First-principles data

compound  space group  functional  average La Bader charge [e]  average Co Bader charge [e]  average Hf Bader charge [e]  average O Bader charge [e]
La<sub>2</sub>CoHfO<sub>6</sub>  P2<sub>1</sub>/c  r2SCAN+U  2.14  1.40  2.62  -1.38